| formula | case | theory | remark | result |
|---|---|---|---|---|
| amorphous In-Zn oxide (In:Zn = 1:2) | O atom (bonded to 2 In and 2 Zn; 3.92 Å from the defect) at interstitial H (charge -1; as H on metal; nearest metals Zn at 1.7 Å, Zn at 1.8 Å, In at 2.9 Å, Zn at 3.0 Å and Zn at 3.2 Å) | HSE06 on r2SCAN geometries | such values missed their lab check; a learned potential made the glass; usually not the lowest form at this charge | ¹⁷O QCC (C_Q) -2.99 MHz |
| a-GaZnO (Ga:Zn = 5:1) | O atom (bonded to 3 Ga and 1 Zn at 1.81 to 2.31 Å), defect-free, melt-quenched sample 4 | HSE06 on r2SCAN geometries | such values missed their lab check; a learned potential made the glass | ¹⁷O QCC (C_Q) -3.74 MHz |
| amorphous In-Zn oxide (In:Zn = 5:1) | O atom (of a hydroxyl; neighbours Zn at 2.04 Å (which has 4 O), In at 2.25 Å (6 O), In at 2.37 Å (6 O); H at 0.969 Å; 0.97 Å from the defect) at interstitial H (charge +1; as a hydroxyl; nearest metals Zn at 2.3 Å, Zn at 2.3 Å, In at 2.5 Å, In at 2.6 Å and In at 2.7 Å) | LAK on r2SCAN geometries | such values missed their lab check; a learned potential made the glass | ¹⁷O QCC (C_Q) -6.44 MHz; quadrupolar asymmetry 0.28 |
| a-InGaO (In:Ga = 1:5) | O atom (bonded to 2 In and 1 Ga; to 1 In and 2 Ga without the defect; 3.24 Å from the defect) at an O vacancy with two H 3.9 and 4.1 Å away (charge 0; as two H on metals; the missing O was bonded to 3 Ga; the metals nearest to the vacant site are Ga at 2.1 Å, Ga at 2.1 Å, Ga at 2.8 Å, Ga at 2.9 Å and Ga at 2.9 Å) | DFT-r2SCAN | such values missed their lab check; a learned potential made the glass; includes a lasting rearrangement of the glass | ¹⁷O QCC (C_Q) 4.88 MHz; quadrupolar asymmetry 0.64 |
| a-InGaZnO (In:Ga:Zn = 1:3:6) | O atom (bonded to 3 In and 1 Zn at 2.12 to 2.41 Å), defect-free, melt-quenched sample 6 | DFT-r2SCAN | such values missed their lab check; a learned potential made the glass; the sign means little, as η is near 1 | ¹⁷O QCC (C_Q) 4.03 MHz; quadrupolar asymmetry 0.90 |
| a-InGaO (In:Ga = 2:1) | O atom (neighbours In at 2.19 Å (which has 6 O), In at 2.20 Å (5 O), In at 2.25 Å (6 O), In at 2.30 Å (6 O); 2.02 Å from the defect) at an O vacancy (charge +2; the missing O was bonded to 2 In and 2 Ga; nearest metals Ga at 2.3 Å, Ga at 2.3 Å, In at 2.4 Å, In at 2.4 Å and In at 3.6 Å) | HSE06 on r2SCAN geometries | such values missed their lab check; a learned potential made the glass | ¹⁷O QCC (C_Q) 3.34 MHz; quadrupolar asymmetry 0.88 |
| a-GaZnO (Ga:Zn = 2:1) | O atom (bonded to 2 Ga and 1 Zn; 3.35 Å from the defect) at interstitial H (charge +1; as a hydroxyl; nearest metals Zn at 2.4 Å, Ga at 2.4 Å, Ga at 2.6 Å, Zn at 2.6 Å and Ga at 2.8 Å) | LAK on r2SCAN geometries | such values missed their lab check; a learned potential made the glass; includes a lasting rearrangement of the glass | ¹⁷O QCC (C_Q) 4.99 MHz |
| a-InZnO (In:Zn = 1:1) | O atom (bonded to 2 In and 1 Zn; 2.92 Å from the defect) at an O vacancy holding one H (charge +1; as H on metal; the missing O was bonded to 2 In and 2 Zn; nearest metals Zn at 1.9 Å, In at 2.1 Å, In at 2.2 Å, Zn at 2.3 Å and Zn at 3.0 Å) | DFT-r2SCAN | such values missed their lab check; a learned potential made the glass | ¹⁷O QCC (C_Q) 4.06 MHz; quadrupolar asymmetry 0.14 |
| amorphous In-Ga oxide (In:Ga = 3:1) | O atom (bonded to 3 In and 1 Ga; 2.66 Å from the defect) at an O vacancy holding one H (charge +1; as H on metal; the missing O was bonded to 2 In and 2 Ga; nearest metals Ga at 1.9 Å, In at 2.3 Å, Ga at 2.4 Å, In at 2.5 Å and Ga at 3.4 Å) | DFT-r2SCAN | such values missed their lab check; a learned potential made the glass; the structure isn't a minimum in HSE06; includes a lasting rearrangement of the glass | ¹⁷O QCC (C_Q) -4.05 MHz; quadrupolar asymmetry 0.49 |
| amorphous In-Ga-Zn oxide (In:Ga:Zn = 4:1:1) | O atom (bonded to 3 In and 1 Zn; 3.30 Å from the defect) at interstitial H (charge -1; as a hydroxyl; nearest metals Zn at 2.4 Å, In at 2.7 Å, In at 3.1 Å, Ga at 3.1 Å and Ga at 3.2 Å) | DFT-r2SCAN | such values missed their lab check; a learned potential made the glass; it may ionize in a larger cell; metals trap two of the electrons, and in HSE06 such forms are almost never as stable as charge +1; includes a lasting rearrangement of the glass | ¹⁷O QCC (C_Q) 2.46 MHz; quadrupolar asymmetry 0.86 |
| a-InZnO (In:Zn = 1:3) | O atom (bonded to 1 In and 3 Zn at 1.91 to 2.32 Å), defect-free, melt-quenched sample 7 | DFT-r2SCAN | such values missed their lab check; a learned potential made the glass | ¹⁷O QCC (C_Q) -3.59 MHz; quadrupolar asymmetry 0.09 |
| a-InZnO (In:Zn = 1:5) | O atom (bonded to 4 Zn; 3.10 Å from the defect) at an O vacancy holding two H (charge +2; as one H on metal and a hydroxyl; the missing O was bonded to 4 Zn; nearest metals Zn at 1.7 Å, Zn at 2.0 Å, Zn at 2.2 Å, Zn at 2.6 Å and In at 3.1 Å) | HSE06 on r2SCAN geometries | such values missed their lab check; a learned potential made the glass; includes a lasting rearrangement of the glass | ¹⁷O QCC (C_Q) 3.29 MHz |
| a-GaZnO (Ga:Zn = 1:1) | O atom (bonded to 2 Ga and 1 Zn at 1.87 to 1.94 Å), defect-free, melt-quenched sample 7 | HSE06 on r2SCAN geometries | such values missed their lab check; a learned potential made the glass | ¹⁷O QCC (C_Q) -3.63 MHz |
| a-InGaZnO (In:Ga:Zn = 2:3:1) | O atom (bonded to 1 In, 1 Ga and 1 Zn; 3.78 Å from the defect) at interstitial H (charge -1; as a hydroxyl; nearest metals Ga at 2.5 Å, In at 2.7 Å, In at 2.8 Å, In at 3.0 Å and Ga at 3.0 Å) | LAK on r2SCAN geometries | such values missed their lab check; a learned potential made the glass; it may ionize in a larger cell; metals trap two of the electrons, and in HSE06 such forms are almost never as stable as charge +1 | ¹⁷O QCC (C_Q) 5.08 MHz |
| a-InGaO (In:Ga = 1:2) | O atom (bonded to 3 Ga; 2.79 Å from the defect) at an O vacancy holding two H (charge 0; as two H on metals; the missing O was bonded to 3 Ga; nearest metals Ga at 1.9 Å, Ga at 2.3 Å, Ga at 2.7 Å, Ga at 3.0 Å and Ga at 3.3 Å) | DFT-r2SCAN | such values missed their lab check; a learned potential made the glass; includes a lasting rearrangement of the glass | ¹⁷O QCC (C_Q) 5.78 MHz; quadrupolar asymmetry 0.41 |
| a-InGaZnO (In:Ga:Zn = 3:1:1) | O atom (bonded to 3 In and 1 Zn; 3.58 Å from the defect) at an O vacancy with one H 4.0 Å away (charge -1; as H on metal; the missing O was bonded to 2 In and 2 Zn; the metals nearest to the vacant site are Ga at 1.6 Å, In at 1.6 Å, Zn at 2.1 Å, Ga at 3.2 Å and Zn at 3.4 Å) | DFT-r2SCAN | such values missed their lab check; a learned potential made the glass; it may ionize in a larger cell; metals trap two of the electrons, and in HSE06 such forms are almost never as stable as charge +1 | ¹⁷O QCC (C_Q) 2.10 MHz; quadrupolar asymmetry 0.10 |
| amorphous In-Ga-Zn oxide (In:Ga:Zn = 2:1:2) | O atom (bonded to 2 In and 1 Ga; 2.71 Å from the defect) at interstitial H (charge -1; as a hydroxyl; nearest metals Zn at 2.4 Å, In at 2.5 Å, Zn at 2.6 Å, Zn at 3.0 Å and In at 3.0 Å) | HSE06 on r2SCAN geometries | such values missed their lab check; a learned potential made the glass; it may ionize in a larger cell; metals trap two of the electrons, and in HSE06 such forms are almost never as stable as charge +1; includes a lasting rearrangement of the glass | ¹⁷O QCC (C_Q) 5.47 MHz |
| a-InGaZnO (In:Ga:Zn = 10:1:1) | O atom (bonded to 3 In and 1 Zn; to 3 In without the defect; 2.79 Å from the defect) at interstitial H (charge -1; as H on metal; nearest metals In at 1.8 Å, In at 2.8 Å, Zn at 2.9 Å, Ga at 3.2 Å and In at 3.2 Å) | HSE06 on r2SCAN geometries | such values missed their lab check; a learned potential made the glass; usually not the lowest form at this charge; includes a lasting rearrangement of the glass | ¹⁷O QCC (C_Q) 2.81 MHz |
| a-InGaO (In:Ga = 1:1) | O atom (bonded to 3 In and 1 Ga; to 2 In and 1 Ga without the defect; 3.05 Å from the defect) at an O vacancy with one H 3.4 Å away (charge -1; as H on metal; the missing O was bonded to 3 In and 1 Ga; the metals nearest to the vacant site are In at 1.5 Å, In at 2.0 Å, Ga at 2.2 Å, In at 3.3 Å and Ga at 3.6 Å) | DFT-r2SCAN | such values missed their lab check; a learned potential made the glass; metals trap two of the electrons, and in HSE06 such forms are almost never as stable as charge +1 | ¹⁷O QCC (C_Q) -2.09 MHz; quadrupolar asymmetry 0.80 |
| a-InGaZnO (In:Ga:Zn = 2:1:3) | O atom (bonded to 3 In and 1 Zn; 2.71 Å from the defect) at an O vacancy (charge +2; the missing O was bonded to 2 In and 2 Zn; nearest metals Zn at 1.8 Å, In at 2.6 Å, Zn at 2.6 Å, In at 2.7 Å and In at 3.4 Å) | DFT-r2SCAN | such values missed their lab check; a learned potential made the glass; includes a lasting rearrangement of the glass | ¹⁷O QCC (C_Q) 1.65 MHz; quadrupolar asymmetry 0.39 |
| amorphous InGaZnO4 of low density (5.53 g/cm³) | O atom (bonded to 3 Ga; to 4 Ga without the defect; 2.17 Å from the defect) at an O vacancy with one H 4.3 Å away (charge +1; as H on metal; the missing O was bonded to 3 Ga and 1 Zn; the metals nearest to the vacant site are Ga at 2.1 Å, Zn at 2.2 Å, Ga at 2.4 Å, Ga at 2.5 Å and Ga at 3.1 Å) | HSE06 on r2SCAN geometries | such values missed their lab check; a learned potential made the glass; the structure isn't a minimum in HSE06 | ¹⁷O QCC (C_Q) 6.34 MHz |
| amorphous In-Ga-Zn oxide (In:Ga:Zn = 1:4:1) | O atom (bonded to 2 Ga and 1 Zn at 1.81 to 2.04 Å), defect-free, quenched sample 6 | HSE06 on r2SCAN geometries | such values missed their lab check; a learned potential made the glass | ¹⁷O QCC (C_Q) 5.11 MHz |
| a-InGaZnO (In:Ga:Zn = 3:2:1) | O atom (bonded to 1 In, 1 Ga and 1 Zn; to 1 In, 1 Ga and 2 Zn without the defect; 2.77 Å from the defect) at an O vacancy holding one H (charge +1; as H on metal; the missing O was bonded to 1 In, 2 Ga and 1 Zn; nearest metals Ga at 1.8 Å, In at 2.0 Å, Ga at 2.6 Å, Zn at 3.1 Å and Ga at 3.2 Å) | DFT-r2SCAN | such values missed their lab check; a learned potential made the glass | ¹⁷O QCC (C_Q) 4.96 MHz; quadrupolar asymmetry 0.06 |
| a-InGaZnO (In:Ga:Zn = 1:2:1) | O atom (bonded to 1 In, 1 Ga and 1 Zn; 3.16 Å from the defect) at an O vacancy (charge +2; the missing O was bonded to 2 Ga and 2 Zn; nearest metals Ga at 2.1 Å, Zn at 2.2 Å, Zn at 2.5 Å, Ga at 2.6 Å and Ga at 3.4 Å) | DFT-r2SCAN | such values missed their lab check; a learned potential made the glass | ¹⁷O QCC (C_Q) 4.22 MHz; quadrupolar asymmetry 0.47 |